Calculated properties

1T-HfS₂ (P-3m1), B interstitial (Bᵢ)
functional: HSE06
remark: a lower state may be missing; this method missed its lab check
lowest stable charge state: 0.00 e

the gas-phase reaction Zr(CH3)2Cp2 → Zr(CH2)Cp2 + CH4
functional: optB88-vdW//PBE0-D3(BJ)
remark: the same calculation in ωB97M-V missed its lab check on main-group barriers
enthalpy of activation at 298 K for a single step: 143.2 kJ mol⁻¹